Simulation summary

Within transition-state theory on optB88-vdW//r2SCAN+rVV10, the reaction [C3H7O]* + MoO2Cl2 → Cl* + [C3H7O]MoO2Cl at a full inhibitor layer of isopropanol (bound by iPrOH + OH* → C3H7O* + H2O; 3.6 per nm²) on a-Al2O3 with a surface OH coverage of 7.2 per nm² (1.11 nm² slab cell, gas phase at 10 Pa) (remark: not checked against measurements; from a constrained structure, not a true saddle; one patch of a glass that a learned potential made; the constraint may raise the top; the slab has a lower form; the true top may be higher; with estimated vibrations) is found to have a log10 of the net turnover frequency in s⁻¹ at 250 °C, neglecting competing reactions of -2.0, a log10 of the net turnover frequency in s⁻¹ at 400 °C, neglecting competing reactions of -1.9 and a log10 of the net turnover frequency in s⁻¹ at 550 °C, neglecting competing reactions of -1.7.

Within transition-state theory on HSE06-D3(BJ)//r2SCAN+rVV10, the reaction O-H* + Ru(dmbd)(CO)3 → O-Ru(CO)3(dmbd·H)* (Ru(dmbd)(CO)3 = tricarbonyl(2,3-dimethylbutadiene)ruthenium) on native cobalt oxide, modelled as wurtzite CoO(0001) with 5.7 bridging OH/nm² (1.40 nm² slab cell, gas phase at 10 Pa) (remark: r2SCAN+rVV10 missed its lab check on sticking probabilities; a lower path may exist; the product can fall back, so it assumes a further step that takes 1 s; with estimated vibrations) is found to have a log10 of the net turnover frequency in s⁻¹ at 150 °C, neglecting competing reactions of -14.0, a log10 of the net turnover frequency in s⁻¹ at 250 °C, neglecting competing reactions of -11.7, a log10 of the net turnover frequency in s⁻¹ at 350 °C, neglecting competing reactions of -10.7 and a log10 of the net turnover frequency in s⁻¹ at 450 °C, neglecting competing reactions of -11.2.

The reaction Hf(NMe2)4 → HfC8H24N4(H)* (in which the surface's O-H bond parts, with what it took from the surface in brackets; Hf(NMe2)4 = tetrakis(dimethylamido)hafnium) at a full inhibitor layer of trimethoxy(phenyl)silane (bound by SiPh(OMe)3 + H* → SiC8H11O2* + CH4O; 2.5 per nm²) on a-HfO2 with a surface OH coverage of 6.7 per nm² (1.19 nm² slab cell, gas phase at 10 Pa) was studied in transition-state theory on r2SCAN+rVV10 (remark: not checked against measurements; a product has no bond to the surface, and might desorb; a surface atom is drawn up, over an unknown barrier; an unconfirmed saddle; one patch of a glass that a learned potential made; the product can fall back, so it assumes a further step that takes 1 s; with estimated vibrations), where its log10 of the net turnover frequency in s⁻¹ at 150 °C, neglecting competing reactions equals -30.9, its log10 of the net turnover frequency in s⁻¹ at 250 °C, neglecting competing reactions equals -29.0 and its log10 of the net turnover frequency in s⁻¹ at 350 °C, neglecting competing reactions equals -27.7.

The reaction Hacac → acac* + H* (by O-H scission, opening one of the surface's Si-N bonds; Hacac = acetylacetone (enol)) on amorphous Si3N4 with 4.3 NH2 and 4.3 NH per nm² (1.16 nm² cell, gas at 10 Pa) was studied in transition-state theory on optB88-vdW//r2SCAN+rVV10 (remark: r2SCAN+rVV10 missed its lab check on sticking probabilities; its edge-sharing tetrahedra may be unusually reactive; one patch of a glass that a learned potential made; the product can fall back, so it assumes a further step that takes 1 s; the slab has a lower form; with estimated vibrations), where its log10 of the net turnover frequency in s⁻¹ at 150 °C, neglecting competing reactions equals -5.5, its log10 of the net turnover frequency in s⁻¹ at 250 °C, neglecting competing reactions equals -7.3, its log10 of the net turnover frequency in s⁻¹ at 350 °C, neglecting competing reactions equals -8.5 and its log10 of the net turnover frequency in s⁻¹ at 450 °C, neglecting competing reactions equals -9.3.

Within transition-state theory on ωB97M-V//r2SCAN+rVV10, the reaction [C4H11O3P]* + Ru(tmm)(CO)3 → [C4H11O3P]Ru(tmm)(CO)2* + CO (Ru(tmm)(CO)3 = tricarbonyl(trimethylenemethane)ruthenium) at a full inhibitor layer of butylphosphonic acid (bound by BuPO3H2 + OH* → PC4H10O3* + H2O; 4.5 per nm²), less one molecule per cell, on hydroxylated m-ZrO2(-111) slab carrying 4.5 bridging OH per nm² (1.33 nm² slab cell, gas phase at 10 Pa) (remark: not checked against measurements; from a constrained structure, not a true saddle; the reference layer relaxed to a lower form; with estimated vibrations) is found to have a log10 of the net turnover frequency in s⁻¹ at 150 °C, neglecting competing reactions of -21.4, a log10 of the net turnover frequency in s⁻¹ at 250 °C, neglecting competing reactions of -17.4 and a log10 of the net turnover frequency in s⁻¹ at 350 °C, neglecting competing reactions of -14.6.

Within transition-state theory on r2SCAN+rVV10, the reaction Hf(NEtMe)4 → C12H31HfN4* + H* (by C-H scission; Hf(NEtMe)4 = tetrakis(ethylmethylamido)hafnium) at a full inhibitor layer of (dimethylamino)trimethylsilane (bound by SiMe3(NMe2) → SiC5H14N* + ½ H2; 1.9 per nm²), less one molecule per cell, on Ru (0001), bare (1.57 nm² slab cell, gas phase at 10 Pa) (remark: not checked against measurements; an unconfirmed saddle; assumes that the H is carried off; the inhibitors move aside, over an unknown barrier; with estimated vibrations) is found to have a log10 of the net turnover frequency in s⁻¹ at 150 °C, neglecting competing reactions of 4.1, a log10 of the net turnover frequency in s⁻¹ at 250 °C, neglecting competing reactions of 4.1 and a log10 of the net turnover frequency in s⁻¹ at 350 °C, neglecting competing reactions of 4.0.

The reaction Mo(CO)6 → Mo(CO)5* + CO* at a full inhibitor layer of isopropanol (bound by iPrOH → C3H7O* + ½ H2; 3.9 per nm²), less one molecule per cell, on Mo (110), bare (1.54 nm² slab cell, gas phase at 10 Pa) was studied in transition-state theory on r2SCAN+rVV10 (remark: not checked against measurements; from a constrained structure, not a true saddle; the inhibitors move aside, over an unknown barrier; with estimated vibrations), where its log10 of the net turnover frequency in s⁻¹ at 150 °C, neglecting competing reactions equals 4.2, its log10 of the net turnover frequency in s⁻¹ at 250 °C, neglecting competing reactions equals 4.2 and its log10 of the net turnover frequency in s⁻¹ at 350 °C, neglecting competing reactions equals 4.1.

The reaction [C6H6N]* + MoO2Cl2 → Cl* + [C6H6N]MoO2Cl at a full inhibitor layer of aniline (bound by aniline → C6H6N* + ½ H2; 4.5 per nm²) on bare TiN(100) (1.78 nm² cell, gas at 10 Pa) was studied in transition-state theory on optB88-vdW//r2SCAN+rVV10 (remark: not checked against measurements; from a constrained structure, not a true saddle; in the adsorbed product the ligand only bridges to the surface; its electronic state is in doubt; the top may be a constrained point on the way into the layer; with estimated vibrations), where its log10 of the net turnover frequency in s⁻¹ at 250 °C, neglecting competing reactions equals -12.5, its log10 of the net turnover frequency in s⁻¹ at 400 °C, neglecting competing reactions equals -9.8 and its log10 of the net turnover frequency in s⁻¹ at 550 °C, neglecting competing reactions equals -8.1.